First-principles data

formula	symmetry	case	method	remark	isotropic ⁴⁷Ti hyperfine coupling a [MHz]
rutile TiO2	P42/mnm	W on Ti's site, charge 0, spin 1, about Cs symmetry, nucleus: Ti with 6 O at 1.93 to 2.00 Å, 3.56 Å from the atom with the most spin	HSE06	hardly checked against measurements for such a metal; much of the isotropic part may be the PAW potential's error; the orbital term is left out, and may be large	-6.22